Computed values

According to HSE06 on r2SCAN geometries, aluminum replacing silicon at the Shockley partial of 30° character in Si [Fd3̄m] (Burgers vector 1/6⟨112⟩, line along ⟨110⟩, glide plane (111), core structure: glide set, with its core atoms paired along the line, one defect per 15.4 Å of line) (remark: not checked against measurements) has a lowest-formation-energy charge state in the dislocation core, EF at midgap of -1 e and a most stable charge state in the bulk with the Fermi level at mid-gap of -1 e.
At the HSE06 on r2SCAN geometries level, interstitial H at the Si core of the basal 90° Shockley partial in SiC [P63mc] (4H polytype, Burgers vector 1/3⟨1-100⟩, line along ⟨11-20⟩, glide plane (0001), core structure: glide set, with the double-period reconstruction, one defect per 12.3 Å of line) (remark: not checked against measurements) shows a lowest-formation-energy charge state in the dislocation core, EF at midgap of 1 e, a most stable charge state in the bulk with the Fermi level at mid-gap of 1 e, a (+1/-1) transition level above the bulk valence band maximum for the defect at the dislocation core of 2.09 eV and a charge transition level ε(+1/-1) in the bulk, relative to the VBM of 1.77 eV.